Computed values

DFT (PBE) gives orthorhombic CaHf(BO3)2 (Pmn21, orthorhombic) a volume of 11 Å^3/atom.